Computed values

Calculations on ThCu₄Zn (F4̄3m, No. 216) with r²SCAN yield a density ρ of 9.92 g/cm3, an energy above the lowest-energy combination of other phases of 32 meV atom⁻¹, an E_coh of 4.00 eV/atom and an electronic density of states at the Fermi level N(EF) of 0.12 per eV per atom.
With r²SCAN, we obtain for AgFeSe₂ (Ibam, No. 72) an E_form of -0.3 eV/atom.
With LDA, we obtain for Sr10Mg21Ge15 (I4/m) an E_form of -0.5 eV/atom.
Calculations on BaAuGe (P6₃/mmc, No. 194) with r²SCAN yield a density ρ of 7.98 g/cm3, an energy above the lowest-energy combination of other phases of 35 meV atom⁻¹, an E_coh of 3.84 eV/atom and an electronic density of states at the Fermi level N(EF) of 0.77 per eV per atom.
Calculations on Fe₂(SO₄)₃ (R3̄, No. 148) with r²SCAN+rVV10 yield a total magnetic moment per atom of 0.0 μ_B/atom.
With r²SCAN+D4, we obtain for Fr₅SbTe₄ (Cm, No. 8) a theoretical minimum direct energy gap of 1.66 eV.
Calculations on KSiB₃ (R3̄m, No. 166) with DD-r²SCANH yield a theoretical E_gap of 3.4 eV.
Calculations on Cu₁₆Cd₇PdSi₈Te₈S₂₄ (Cm, No. 8) with r²SCANh yield a V/N of 21 Å^3/atom.
Calculations on HoMoO4Cl (C2/m) with r²SCAN yield an E_form of -2.8 eV/atom.
Calculations on the (10-11) surface of Ni9RuCu2 (P-3m1) with r²SCAN yield a surface energy per unit area of 2.3 J/m².
Calculations on NaGdGe₂₈Se₆S₂₄ (P1̄, No. 2) with r²SCAN (remark: the magnetic order is undecided) yield a maximum local magnetic moment of 6.96 μB, a magnetic polarization J of 0.06 T and an energetic preference for ferromagnetism over the lowest-lying alternative ordering of 0.0 meV per magnetic atom.
Calculations on GdBi₁₅Te₁₆Se₁₆ (P1, No. 1) with r²SCAN+rVV10 yield a density ρ of 7.24 g/cm3, an energy above the lowest-energy combination of other phases of 54 meV atom⁻¹ and an E_coh of 2.98 eV/atom.